A surface Mo atom (bonded to 2 O and 10 Mo, and to S of the adsorbate; 1.0 Å below the adsorbate-free surface's top heavy atom) beside intact adsorbed EtSH on Mo(110), with half a layer of O in threefold hollows (2×1) (coverage 0.89 per nm²) was studied in RPBE ΔSCF on r2SCAN+rVV10 geometries (remark: its lab check passed, but had no case like this; at best metastable, as a reacted form is lower), where its Mo 3d5/2 core-level binding energy relative to E_F (calibrated against one experimental peak) equals 228.30 eV and its Mo 3d5/2 core-level shift with respect to the substrate line equals 0.40 eV.